{"compound": "triclinic RuIrNi3Al5", "space_group": "P-1, triclinic", "system": "P-1 ordering, 67% unlike pairs", "method": "PET-OMat-S (machine-learned potential)", "cell volume per atom [Å³/atom]": 13.8}
{"compound": "monoclinic Bi2RuTiO6", "space_group": "C2/m, monoclinic", "system": "at 16 GPa", "method": "PET-OMat-S (machine-learned potential)", "cell volume per atom [Å³/atom]": 11.6}